DFT results

## rhombohedral C4Cl3CoO4Si (R3), at 4.5 GPa
HSE06+D3 results
a: 9.203 Å
c-axis lattice parameter: 8.315 Å
crystal density: 2.495 g/cm3
average nearest-neighbor distance: 1.463 Å
minimum first-shell coordination distance d_min of C: 1.132 Å
largest C–ligand distance in the first coordination shell: 1.140 Å